Simulation summary

Formula, Space group, Case, Method, Remark, Result
AlIn₃S₄, C2/m, "0% unlike-species pairs, Cm ordering", PBEsol, -, cell volume per atom 22 Å³ per atom
Cr4BC, I422, -, PBEsol+DMFT, -, largest persistent d-electron local moment in the paramagnet 0.221 Bohr magnetons; maximum short-time (τ = 0) d-shell moment 1.902 Bohr magnetons; m*/m_band 1.254
beta-CoB₄O₇, -, FM state, PBEsol, -, cell volume per atom 8 Å³ per atom
GaO, P4₁2₁2, -, r²SCAN, -, K0 103 GPa
HfRh₄Ag₂Si, P4/mmm, in the unit cell of HfRh₄Zn₂Si, HSE06, -, calculated band gap 0.0 eV
RbLi₂BrCl₂, Immm, +1.6% [010] uniaxial strain, r²SCAN, -, electron effective mass 0.41 mₑ
ScTi₂B₆, P6/mmm, -, PBEsol, without LO-TO splitting, highest optical phonon frequency at Γ 892 1/cm
TlGa₂, I4/mmm, -, PBEsol, -, K0 47 GPa